DFT results

Formula, Case, Method, Remark, Shortest bond length Hf-O [Å], Longest bond length Hf-O [Å], Bond length Hf-O (to the adsorbate) [Å]
surface-hydroxylated m-HfO2(001) (7.6 OH_br/nm²), "surface Hf atom (bonded to 6 O, and to O of the adsorbate; 1.1 Å below the adsorbate-free surface's top heavy atom) beside intact adsorbed acetylacetone (enol), at a coverage of 0.95/nm²", r2SCAN+rVV10, "at best metastable, as a reacted form is lower", 1.98, 2.28, 2.29